compound & case & theory & remark & result \\
\hline
H-transfer step from adsorbed HCO to the Mo(110) surface, HCO* → CO* + H* & - & harmonic transition-state theory on RPBE//rev-vdW-DF2 & - & log10(k$_{f}$/s⁻¹) at 200 °C 9.0; log10(k$_{f}$/s⁻¹) at 300 °C 9.8; log10(k$_{f}$/s⁻¹) at 400 °C 10.4; log10 of the backward rate constant in site⁻¹ s⁻¹ at 300 °C and unit coverages 5.8 \\
gas-phase dissociative ionization e⁻ + GeCl2(NCMe) → GeCl2 + MeCN⁺ + 2 e⁻ & NCMe: acetonitrile & PBE0-D3(BJ)//ωB97X-D3(BJ) & not checked against measurements & E$_{th}$ (thermochemical, 0 K) 12.28 eV \\
the reaction CH3C(C)C(CH2)CH3* → CH3C(C)C(CH)CH3* + H* on Ru(0001) & - & optB88-vdW//rev-vdW-DF2 & not checked against measurements & Δ$_{r}$E for separately adsorbed species -0.47 eV \\
aqueous cleavage of the Zn-O bond of Zn(OH)(H2O)2-OIn(OH)2(H2O) (a cluster model of an oxide of In, Ga, Zn or Sn, such as IGZO or ITO) by acid hydrolysis with H3O⁺ & 3 extra explicit H2O, [etchant] = 1 M, hydrolysis pathway & B3LYP-D4/C-PCM & this method missed its lab check; the metal has fewer neighbors than in many solids, so may react far more easily than its film; the metal may hold too few waters; ωB97M-V's barriers on metals are below measured ones; forms with a further bridge, which can be much lower, were left out & ΔG(lower → upper point) at T = 25 °C using the barrier-determining pair from ωB97M-V 27.1 kJ mol⁻¹ \\